Computed values

B3 AlAs, Si_Al–Si_Al complex, net charge 0 e / r2SCAN / QTAIM charge of a single As atom 1.8 Å away from the defect centre: -1.41 e / mean QTAIM charge q(As) of 2 atoms 2.5 Å from the centre of the defect: -1.73 e / QTAIM charge of a single As atom 3.4 Å away from the defect centre: -1.73 e / mean QTAIM charge q(Al) of 2 atoms 3.4 Å from the centre of the defect: 1.98 e / QTAIM charge of a single Al atom 3.7 Å away from the defect centre: 1.97 e / mean QTAIM charge q(As) of 2 atoms 3.8 Å from the centre of the defect: -1.70 e